Calculated properties

In₂Zn₃Ge₃N₈ [Cmm2]
functional: HSEsol
mean density of states in a window of roughly ±0.4 eV centred on E_F: 0.032 states/eV per atom

Ti5Al2CN2 [R-3m], neutral Ti vacancy (next to 3 C), 40-atom cell
functional: HSE06
mean density of states in a window of roughly ±0.4 eV centred on E_F: 0.440 states/eV per atom

Co₃MoSi₅ [I4̄m2], Ru(Co) (next to 8 Si), on 1 of 12 sublattice sites
functional: HSE06
mean density of states in a window of roughly ±0.4 eV centred on E_F: 0.200 states/eV per atom

Ba₂S [P4/nmm], P(S), on 1 of 8 sublattice sites
functional: PBEsol
mean density of states in a window of roughly ±0.4 eV centred on E_F: 0.810 states/eV per atom

BiBa₂As₅ [Cm]
functional: GAM
mean density of states in a window of roughly ±0.4 eV centred on E_F: 0.159 states/eV per atom

PtTiSe₃Te [P3m1]
functional: rVV10
mean density of states in a window of roughly ±0.4 eV centred on E_F: 0.538 states/eV per atom

Pd₃Pt₃Ge₂Si [P6̄], Ga(Si), dopant: Ga, 25%
functional: HSE06
mean density of states in a window of roughly ±0.4 eV centred on E_F: 0.189 states/eV per atom

Ti₈C₃N₂ [C2/m], Pb(Ti) (next to 3 C and 1 N), on 1 of 16 sublattice sites
functional: r2SCAN
mean density of states in a window of roughly ±0.4 eV centred on E_F: 0.514 states/eV per atom